amorphous phase of GeSe2, one CO molecule, at the migration bottleneck of one glass model, centred 2.44 Å from the nearest atom before gas insertion, tightest contact 2.56 Å from guest C to host Se | rev-vdW-DF2 on r2SCAN+rVV10 geometries (remark: not checked against measurements; a learned potential made the glass; a lower path may be missing; counted from a lower form of the glass) | barrier to diffusion (highest point of the easiest path through the glass, relative to the lowest site): 1.02 eV